Simulation summary

rev-vdW-DF2 run on Hf4GaSnN2 [P-6m2, #187] (remark: doubtful: it includes the strain energy of another functional's geometry) finished: ΔH_f = -1.2 eV per atom
HSE06 run on ZrTiCSe [P-6m2, #187] (remark: doubtful: it includes the strain energy of another functional's geometry) finished: ΔH_f = -1.3 eV per atom
rVV10 run on Sn3S3Se2Te [P3m1, #156] finished: ΔH_f = -0.3 eV per atom
r2SCAN run on SiO2 [C2221] finished: ΔH_f = -3.0 eV per atom; vs observed: SiO2 (quartz, P3121): formation enthalpy = -217.5 kcal/mol (298 K)
r2SCAN run on LaAgInGa2 [Imm2] finished: ΔH_f = -0.5 eV per atom
MACE-MPA-0 (machine-learned potential) run on B2 CoGa [Pm-3m] finished: ΔH_f = -0.3 eV per atom; vs observed: formation enthalpy = -71 kJ/mol (B2)
r2SCAN run on KCuH2 [I-42d] finished: ΔH_f = -0.1 eV per atom
optB88-vdW run on TaNbB4 [Pmmm, #47], 1/1 SL (remark: doubtful: it includes the strain energy of another functional's geometry) finished: ΔH_f = -0.7 eV per atom